{"formula": "HfZrMoRh", "sg": "P4mm, no. 99", "case": "neutral Mo_Rh, 32-atom host supercell, chemical potentials taken from the elemental phases", "xc": "PET-OMAD-S (machine-learned potential)", "defect formation energy [eV]": 2.1}